DFT results

Within r2SCAN, interstitial O in a stack of amorphous HfO2 between TiN(001) electrodes with 5.2 more O per nm² (1.8 Å from the electrode's outer plane at interface 2, 8.6×10¹³ per cm²) (remark: one site in one model; the defect moves or rebonds away from this site; includes a wider rearrangement of the stack; only its sign was checked against measurements) is found to have a change in the barrier to electrons at the gate electrode (positive when the effective work function goes up) of 0.22 eV.